Computed values

the reaction cyclo[C(C(C)(CH3))CCHC(CH3)(O)CHCH]* → cyclo[C(C(C)(CH2))CCHC(CH3)(O)CHCH]* + H* on Ru(10-11) was studied in rev-vdW-DF2, where its C-H distance in the transition state (breaking bond) equals 1.51 Å, its magnitude of the transition state's imaginary frequency (rigid slab) equals 980 cm-1, its net Bader charge on the adsorbate in the transition state equals -1.83 e and its zero-point correction to the forward barrier equals -0.20 eV.
Within rev-vdW-DF2//r2SCAN+rVV10, MeSO3H adsorbed on dried amorphous SiO2, with strained, exposed Si and 1.4 free OH per nm² (coverage 0.69 per nm², reacted: split into CH3SO3 (on Si) and H (on O), 1 O-H bond opened) (remark: the same calculation in r2SCAN+rVV10 missed its lab check; one small patch, and a learned potential made the glass; the surface is metastable, as it has a lower form; other products may be lower) is found to have a reactive adsorption energy from the gas (negative if exothermic) of -2.72 eV.
Within scalar-relativistic Hartree-Fock, an isolated pair of neutral Sr and Ag atoms (lowest electronic state found, spin-unrestricted) (remark: unlike r2SCAN's) is found to have a net number of unpaired spins (0.45 Å apart) of 5.
the reaction (CH3)3CN* → CH3C(CH3)CH3* + N* on Si-terminated tetragonal WSi2(112) was studied in r2SCAN+rVV10//rev-vdW-DF2 (remark: the same calculation in rev-vdW-DF2 missed its lab check; the saddle is mainly another motion than the bond's breaking), where its activation barrier from the adsorbed reactant equals 1.48 eV.
An In atom (neighbours O at 2.09, 2.10 and 2.15 Å; H at 1.75 Å; nearest metal Ga at 3.05 Å; 1.75 Å from the defect) at an O vacancy holding one H (charge 0; as H on metal; the missing O was bonded to 2 In and 2 Zn; nearest metals In at 2.1 Å, Zn at 2.4 Å, In at 2.4 Å, Zn at 2.6 Å and Ga at 4.1 Å) in low-density a-InGaZnO4 model with ρ = 5.24 g·cm⁻³ was studied in r2SCAN (remark: not checked against measurements; a learned potential made the glass; this method's Ga and In couplings were 30 to 70% too small in two measured radicals; the isotropic part lacks core polarization; this form is never the stable one in HSE06), where its isotropic ¹¹⁵In hyperfine coupling equals 867 MHz, its principal ¹¹⁵In hyperfine value (smallest in size) equals 848 MHz, its principal ¹¹⁵In hyperfine value (middle in size) equals 848 MHz and its principal ¹¹⁵In hyperfine value (largest in size) equals 906 MHz.
Within r2SCAN, Ru_i in a-SiN:H ([H] = 20 at.%) (total cell charge 0, mean over cells of the lowest-energy site) (remark: this method missed its lab check; the glass is a bond-switching model) is found to have a distance from Ru to its nearest atom of 1.61 Å.
Within r2SCAN+rVV10, the reaction OH* → O* + H* (decomposition of an adsorbed fragment; the group's H moves to a surface N atom that is three or more bonds from its site, and its O atom bonds to a surface Ga atom that is two bonds from its site) at two bonded surface atoms (Ga-OH and N-H) on GaN (10-10) surface, otherwise clean (1.32 nm² slab cell) (remark: this method missed its lab check on barriers) is found to have an activation barrier of 1.47 eV and a reverse barrier of 0.66 eV.
the gas-phase dissociative electron attachment e⁻ + Al(vinyl)Cl2 → AlCl2⁻ + C2H3 was studied in r2SCAN-D4//ωB97X-D3(BJ) (remark: not checked against measurements), where its thermochemical threshold energy at 0 K equals 1.54 eV.
Within ωB97M-V//ωB97X-D3(BJ), the gas-phase dissociative electron attachment e⁻ + Co(tBu-dad) → Co + tBu-dad⁻ (tBu-dad: 1,4-di-tert-butyl-1,4-diazabutadiene) (remark: not checked against measurements; a ground state's spin is unsure) is found to have a thermochemical threshold energy at 0 K of 1.93 eV.
Within r2SCAN, A15 Mo3Al (space group Pm-3n) (remark: not checked against measurements) is found to have a squared Drude plasma energy of 17.6 eV².
Within PBEsol on r2SCAN+rVV10 geometries, a free-standing (100) slab of monoclinic (P21/c) Hf0.5Zr0.5O2 with 6 cation layers (Hf and Zr occupying alternate planes, relaxed in-plane cell vectors, as-cleaved areas used, adsorbate-free) (remark: not checked against measurements) is found to have a surface energy (mean of both faces) of 1.7 J/m2, an energy relative to the bulk monoclinic (P21/c) phase of 483.4 meV per cation and a magnitude of the difference between its faces' vacuum levels of 0.00 eV.
acetic acid adsorbed on fluorinated wurtzite ZnO(10-10), with 11.9 F per nm² (0.75 intact molecules per nm²) was studied in rev-vdW-DF2//r2SCAN+rVV10 (remark: not checked against measurements; the surface is metastable, as it has a lower form), where its adsorption energy (negative if bound) equals -1.05 eV.
Within HSE06, an O vacancy near an interface of the HfO2/SiO2/Si(001) stack (0.1 Å into the amorphous HfO2 from interface 2, the first interface of SiO2 with HfO2, at a site bonded to 2 Hf + 1 Si) (remark: one site in one model; one charge is only metastable; the glass itself may hold the carrier; the defect moves or rebonds away from this site; includes a wider rearrangement of the stack; not converged with the cell's size; a lower structure may be missing; this method missed its lab check) is found to have a transition level above valence band of Si (+2/+1) of 2.10 eV, a transition level below conduction band of Si (+2/+1) of -0.98 eV, a transition level above valence band of amorphous SiO2 (+2/+1) of 5.61 eV, a transition level below conduction band of amorphous SiO2 (+2/+1) of 1.86 eV, a transition level above valence band of amorphous HfO2 (+2/+1) of 5.30 eV and a transition level below conduction band of amorphous HfO2 (+2/+1) of 0.25 eV.
Within LAK on r2SCAN geometries, the 60 In atoms in a-InGaZnO (In:Ga:Zn = 10:1:1) (sample 2, generated by quenching, no defect introduced) (remark: such values missed their lab check, which had only other elements; a learned potential made the glass) is found to have a mean size of the quadrupole coupling C_Q of ¹¹⁵In (over all) of 195 MHz, a mean size of the quadrupole coupling C_Q of ¹¹⁵In (over the 29 bonded to 5 O) of 209 MHz and a mean size of the quadrupole coupling C_Q of ¹¹⁵In (over the 28 bonded to 6 O) of 181 MHz.
The reaction Si3H8(g) → Si2H5* + SiH3* (dissociative adsorption) at the two atoms of one dimer (bare Ge and bare Ge) on otherwise H-covered Si(001)-2×1 (2.36 nm² cell) was studied in r2SCAN+rVV10, where its Si-Ge distance at the transition state (a bond that the reaction forms, shorter of two) equals 2.76 Å, its Si-Ge distance at the transition state (a bond that the reaction forms, longer of two) equals 3.31 Å, its Si-Si distance at the transition state (a bond that the reaction breaks) equals 2.52 Å and its lower bound on the transition state's imaginary frequency equals 99 cm-1.
Within HSE06-D3(BJ)//r2SCAN+rVV10, the reaction SiH3(g) + Cl* → SiH3Cl(g) (abstraction by a radical) at a surface Si atom on chlorine-terminated Si(111) surface (periodic cell with a 1.15 nm² cross section) (remark: its k-points omit Γ, so the gap may be too wide) is found to have a computed gap of the thin slab with its surface states (before the step) of 1.62 eV, a highest occupied level of the slab (before the step, relative to vacuum) of -6.32 eV, a lowest unoccupied level of the slab (before the step, relative to vacuum) of -4.70 eV, a computed gap of the thin slab with its surface states (at the transition state) of 0.65 eV, a computed gap of the thin slab with its surface states (after the step, with any gaseous product gone) of 1.51 eV and a highest occupied level of the slab (after the step, with any gaseous product gone, relative to vacuum) of -6.31 eV.
the gas-phase reaction HfCp2Cl2 + SiH(NH2)3 → HfHCpCl2 + Si(NH2)3(cyclo[CHCHCHCHCH]) (second reactant: a molecular model of a hydride on nitride; surface modeled: silicon nitride) was studied in ωB97X-D3(BJ), where its Hf-C distance (reacting bond in the first reactant) equals 2.48 Å, its Hf-C Mayer bond order (reacting bond in the first reactant) equals 1.80, its Hirshfeld charge on the Hf in the first reactant equals 0.51 e, its Si-H distance (reacting bond in the second reactant) equals 1.49 Å, its Si-H Mayer bond order (reacting bond in the second reactant) equals 0.95 and its Hirshfeld charge on the Si in the second reactant equals 0.42 e.
An O atom (neighbours In at 2.02 Å (which has 6 O), In at 2.04 Å (5 O), In at 2.06 Å (4 O); 2.4 Å from the defect) at interstitial H (charge -1; as H on metal; nearest metals In at 1.9 Å, In at 2.0 Å, In at 3.2 Å, In at 3.4 Å and In at 3.5 Å) in amorphous In-Ga oxide (In:Ga = 3:1) was studied in r2SCAN (remark: not checked against measurements; a learned potential made the glass; usually not the lowest form at this charge; without the cell's charged background, about 0.2 eV higher per unit of positive charge; with the core hole its sign may differ), where its initial-state O 1s binding-energy shift (relative to its element's mean in the defect-free film) equals -0.65 eV and its initial-state O 1s binding-energy shift (relative to the same atom without the defect) equals -0.72 eV.
An In atom (bonded to 5 O and 1 H; to 6 O without the defect; 1.97 Å from the defect) at an O vacancy holding one H (charge +1; as H on metal; the missing O was bonded to 1 In and 2 Ga; nearest metals Ga at 1.8 Å, In at 2.0 Å, Ga at 2.7 Å, Ga at 3.0 Å and In at 3.2 Å) in amorphous oxide of In and Ga in the atomic ratio 1:1 was studied in r2SCAN (remark: not checked against measurements; a learned potential made the glass; without the cell's charged background, about 0.2 eV higher per unit of positive charge; with the core hole its sign may differ), where its initial-state In 1s binding-energy shift (relative to its element's mean in the defect-free film) equals 0.34 eV and its initial-state In 1s binding-energy shift (relative to the same atom without the defect) equals 0.43 eV.
Within HSE06-D3(BJ)//r2SCAN+rVV10, the reaction NH2(g) + H* → NH3(g) (abstraction by a radical) at a surface Al atom on H-covered AlN(0001) (H on three top atoms in four, 1.00 nm² cell) (remark: r2SCAN+rVV10 missed its lab check on barriers; no saddle was found) is found to have an overall barrier (largest rise from any state to a later one, desorption included) of 2.67 eV.
gaseous Sn(OH)(OiPr)⁺ (doublet, cation of: hydroxo(isopropoxo)tin) was studied in ωB97X-D3(BJ), where its zero-point energy equals 2.966 eV.
the gas-phase reaction TeH(OtBu) → TeH(OH) + Me2C=CH2 was studied in r2SCAN-D4//PBE0-D3(BJ) (remark: not checked against measurements), where its reaction enthalpy at 298 K equals 69.6 kJ/mol.
Within PBEsol on r2SCAN geometries, an extra Mg atom in amorphous InGaZnO4 (Fermi level at mid-gap) (remark: not checked against measurements; a learned potential made the glass) is found to have a most stable charge state of 2 e.
An F atom (bonded to C; one of 3 alike) of intact adsorbed CF4 on bare (0001) surface of α-Al2O3 (coverage = 0.73/nm2) was studied in r2SCAN+rVV10, where its bond length F-C equals 1.30 Å and its height above the adsorbate-free surface's top heavy atom equals 2.6 Å.